DFT results

formula	system	method	remark	interplanar distance from the film's interfacial cation layer to the nearest electrode plane [angstrom]	buckling Δz of the first electrode plane [angstrom]	Bader charge per unit area of the electrode half nearer the interface [e/nm²]	mean Bader charge q_Bader of the film's outermost N [e]	furthest extent of the film's nitrogen beyond its last cation layer towards the electrode [angstrom]
short-circuited Mo(110)/wurtzite Al0.67Sc0.33N(0001)/Mo(110) capacitor	8 cation planes thick, ordered alloy with zigzag chains of the rarer cation, bcc Mo strained to fit the film, abrupt single-domain model, with 1/3 N removed for each outermost cation at its top interface, polarized toward the top interface, at the interface that the polarization points toward	r2SCAN+rVV10	not checked against measurements	2.43	0.41	-3.66	-2.21	-0.33